Calculated properties

monoclinic PtPdSi (No. 12), In_Pd, 1 in 8; PBEsol; a: 6.994 Å; unit-cell parameter b: 4.031 Å; lattice parameter c: 7.029 Å; doped-site bond distance d_avg, averaged over the 10 nearest neighbours: 2.745 Å; per-atom volume change ΔV/V_0: 2.459 %